DFT results

Compound; Symmetry; Case; Theory; Result; lab value
HfN; P63/mmc; (10-12) surface; r²SCAN; vacuum work function 3.59 eV; HfN (Fm-3m): work function = 3.7 eV
ThNI; #59; -; HSE06; calculated bandgap 3.78 eV; -
MnTaNb2S6; #164; -; r²SCAN+rVV10; heat of formation -1.15 eV/atom; -
Fe5Co2Al7; P4/mmm; -; r²SCAN; "largest atom-resolved magnetic moment 2.19 μB; μ0M 0.00 T; magnitude of the spin polarisation of the Fermi-level density of states 0.00 %; lowest energy among non-FM spin configurations, referenced to FM -55 meV per magnetic atom"; -